crystal	system	method	remark	stable charge with the Fermi level at the VBM of Si [e]	stable charge with the Fermi level at the CBM of Si [e]
interstitial Cl near the interface of HfO2/SiO2 on Si(001) (model 2)	1.7 Å into the amorphous SiO2 from interface 4, the lower (001) face of Si against SiO2, bonded to 1 Si at charge +1, bonded to 1 Hf + 1 Si at charge -1	TASK	one site in one model; shallow levels aren't counted; its rebonding leaves an atom further out short of a bond; its depth differs with its charge	1	-1
Pt on Si's site near the interface of SiO2 on Si(001) (model 3)	d_int = 3.4 Å (in Si, from interface #1)	hybrid DFT (HSE06)	one site in one model; shallow levels aren't counted	0.00	-1